Computed values

| compound | system | method | remark | result |
|---|---|---|---|---|
| free-standing (101) slab of polar orthorhombic (Pca21) Hf0.5Zr0.5O2 with 8 cation layers | polar c axis, alternating Hf/Zr planes, 3 × (O → NH) per 37 Å² surface cell on each side | HSE06 on r2SCAN+rVV10 geometries | not checked against measurements; includes the effect of the field from its faces' net charge; it may have no barrier to the lower form; only metastable | excess energy per surface area (mean of both faces, relative to the crystal and free NH3 and H2O at 0 K) 3.221 J/m²; energy relative to the bulk monoclinic (P21/c) phase and free NH3 and H2O at 0 K 991.3 meV per cation; energy change from the bare film (per O replaced by NH, taking up NH3 and giving off H2O, negative if favorable) 1.091 eV |
| free-standing (101) slab of polar orthorhombic (Pca21) HfO2 with 8 cation layers | polar c axis, OH⁻ groups added to the positive face and H⁺ ions to the negative face, 2 of each per 36 Å² surface cell | PBEsol on r2SCAN+rVV10 geometries | not checked against measurements; includes the effect of the field from its faces' net charge | excess energy per surface area (mean of both faces, relative to the crystal and free H2O at 0 K) 1.014 J/m²; energy relative to the bulk monoclinic (P21/c) phase and free H2O at 0 K 348.0 meV per cation; energy change from the bare film (per pair of charges put on the faces, taking up H2O, negative if favorable) -2.171 eV |
| a free-standing (011) film of 3 cation layers cut from non-polar orthorhombic (Pbcn) ZrO2 | indexed on a 5.0 × 5.6 × 5.2 Å cell, bare | PBEsol on r2SCAN+rVV10 geometries | not checked against measurements; the Pbcn crystal isn't quite a minimum; the film left that phase as it relaxed, and what it became depends on the search | excess energy per surface area (mean of both faces, relative to the crystal) 1.289 J/m²; energy relative to the bulk monoclinic (P21/c) phase 1189.8 meV per cation; magnitude of the difference between its faces' vacuum levels 0.00 eV |